DFT-r2SCAN run on PdIn4 (space group P4/mmm) finished: In quadrupolar coupling constant C_Q (absolute value) = 222 MHz, max. NQR freq. (In) = 36.8 MHz
DFT-r2SCAN run on BiLaF6 (space group Amm2) finished: 5d orbital population per La atom (occupied states) = 0.9, normalized first moment of the occupied La 5d projected density of states about the VBM = -2.91 eV, 4f orbital population per La atom (occupied states) = 0.2, normalized first moment of the occupied La 4f projected density of states about the VBM = -2.12 eV, 6s orbital population per Bi atom (occupied states) = 1.9, normalized first moment of the occupied Bi 6s projected density of states about the VBM = -6.83 eV